Calculated properties

hybrid DFT (HSE06) run on Rb2SrSn2Se4 (C2/m), (010) surface, d_slab = 6.3 Å finished: ionization potential = 4.83 eV
HISS+SOC run on Cs2TlSb (Imm2), (100) surface, 9.2 Å film finished: ionization potential = 2.11 eV
DFT-PBEsol run on HfO2 (Pbcn), (100) surface, d_slab = 9.8 Å finished: ionization potential = 7.40 eV
LAK run on zinc blende BePo, (110) surface, d_slab = 10.3 Å finished: ionization potential = 4.79 eV
WC run on SiAs, 2D form finished: ionization potential = 5.49 eV
DFT-PBEsol run on AgCuF6 (R-3), (11-20) surface, d_slab = 7.9 Å finished: ionization potential = 8.95 eV
hybrid DFT (HSE06) run on K4ZnSb2 (R-3m), (11-20) surface, d_slab = 14.8 Å finished: ionization potential = 3.32 eV
DFT (r2SCAN) run on ZrS2Br2, Cl substituting for Br in a sheet, 25% Cl substitution (remark: doubtful: the result may have an error that comes from the set-up or the analysis) finished: ionization potential = 6.45 eV
r2SCAN+rVV10 run on MnCoO4 (Imma), (110) surface, d_slab = 8.0 Å (remark: doubtful: the run may have ended in a false, metastable or unconverged electronic or spin state) finished: ionization potential = 6.70 eV
DFT-PBEsol run on CoC4N2H4Cl2, P substituting for C in a sheet, on 1 of 8 sublattice sites (remark: doubtful) finished: ionization potential = 4.52 eV
HISS run on Ca2SnTe3 (Immm), (010) surface, d_slab = 9.5 Å finished: ionization potential = 4.94 eV
DFT (r2SCAN) run on BiGaO3 (P21/c), (001) surface, d_slab = 15.1 Å finished: ionization potential = 5.94 eV